{"compound": "product complex of the gas-phase protolysis TaH2(NH2)Cp2 + NH3 → TaH(NH2)2Cp2 + H2", "system": "in the singlet electronic state", "method": "r²SCAN-D4//ωB97X-D3(BJ)", "remark": "not checked against measurements", "enthalpy at 298 K relative to the separated reactants [kJ/mol]": 6.2}